Formula	Symmetry	Theory	Free-carrier plasma frequency [eV]	Root mean square (RMS) electron velocity on the Fermi surface [×10⁵ m/s]	Bulk resistivity × electron mean free path [×10⁻¹⁶ Ω m²]	Minimum plasma energy ħω_p [eV]	max. plasma freq. [eV]	ρ × λ (best axis) [×10⁻¹⁶ Ω m²]
PdAu2Ge4	P2/m	r²SCAN	5.16	7.65	15.0	4.09	5.79	12.0
Sc6AuP2Se3	C2/m	r²SCAN	2.53	3.09	25.8	2.00	2.93	20.6
SrBiAuSe3	P21/m	r2SCAN+rVV10	1.51	5.76	125	0.13	2.13	63.3
Ba3InGa4	C2/m	r²SCAN	2.96	4.49	27.3	2.16	3.74	17.8